DFT results

| crystal | space group | system | method | remark | result |
|---|---|---|---|---|---|
| Sr2Pt3O8 | C2/m | - | r²SCAN | - | static dielectric constant κ 8.9 |
| AlAsS3 | C2/m | electrons | HSE06 + SOC | - | thermoelectric power (TEP) at 900 K with doping of 1e+18 per cubic centimetre -678 μV K⁻¹; thermoelectric power (TEP) at 900 K with doping of 1e+19 per cubic centimetre -479 μV K⁻¹; thermoelectric power (TEP) at 900 K with doping of 1e+20 per cubic centimetre -283 μV K⁻¹; thermoelectric power (TEP) at 900 K with doping of 1e+21 per cubic centimetre -103 μV K⁻¹ |
| Mg2MoO4(SeO3) | P21 | at 600 K | r²SCAN | - | lattice thermal conductivity 1.3 W m-1 K-1; lattice thermal conductivity κ_pure of isotopically pure material 1.3 W m-1 K-1; lattice thermal conductivity at a grain size of 100 nm 1.2 W m-1 K-1; lattice thermal diffusivity αL 0.48 mm²/s; CV/V 2.72 MJ/(m³ K); heat-capacity-weighted mean anharmonic linewidth relative to frequency (%) 7.4 |
| Ba3CaSe4 | Cmmm | - | r2SCAN+rVV10 | - | F_vib including zero-point energy at 50 K 19 meV per atom; F_vib including zero-point energy at 100 K 12 meV per atom; F_vib including zero-point energy at 200 K -15 meV per atom; F_vib including zero-point energy at 298 K -55 meV per atom; F_vib including zero-point energy at 600 K -220 meV per atom; F_vib including zero-point energy at 1000 K -499 meV per atom |
| CaZnPF | P4/nmm | - | r²SCAN | without LO-TO splitting | highest optical phonon frequency at Γ 359 cm-1 |
| BiScO4 | P2/c | - | r²SCAN | - | calculated bandgap energy 1.56 eV |
| clausthalite (PbSe) | - | - | r²SCAN | - | explicit (electron-phonon) part of the temperature derivative of the energy gap at 300 K 0.02 meV/K; electron-phonon zero-point renormalization of the band gap (fixed lattice) -20 meV; fixed-lattice el-ph ΔEg(300 K) including ZPR -12 meV |
| LiBr·H2O | Cmcm | - | r²SCAN | - | electronic contribution to the dielectric constant 2.80; lattice contribution to the static dielectric constant 6.18; index of refraction (n) 1.67; linear birefringence 0.025; normal-incidence reflectivity from ε∞ 0.063; electronic polarizability 5.67 Å³ per formula unit |
| cristobalite-type BPO4 | I-4 | 600 K | r²SCAN | - | phonon frequency below which 50% of the heat is carried 141 cm-1; phonon frequency below which 90% of the heat is carried 335 cm-1 |
| KNaSi2O5 | P21/c | 600 K | r²SCAN | - | cubic force at classical thermal amplitudes (% of harmonic) 20; four-phonon share of heat-carrying phonon scattering in per cent 21; percentage contribution of tunneling to thermal conductivity 41 |
| Ga2AlSb3 | I-4m2 | - | r2SCAN+rVV10 and r2SCAN | - | frequency of the most intense Raman mode 218 cm-1; % of total integrated Raman intensity in the dominant peak 40; Raman scattering efficiency of the most intense mode 6400 ×10⁻⁹ per cm per sr; Raman efficiency summed over all modes 16000 ×10⁻⁹ per cm per sr; average electronic permittivity εel 13.15 |
| Rb2GeSe3 | C2/m | mobile holes (h⁺) | r2SCAN + SOC | - | thermoelectric power (TEP) at 600 K with doping of 1e+18 per cubic centimetre 738 μV K⁻¹; thermoelectric power (TEP) at 600 K with doping of 1e+19 per cubic centimetre 540 μV K⁻¹; thermoelectric power (TEP) at 600 K with doping of 1e+20 per cubic centimetre 343 μV K⁻¹; thermoelectric power (TEP) at 600 K with doping of 1e+21 per cubic centimetre 155 μV K⁻¹ |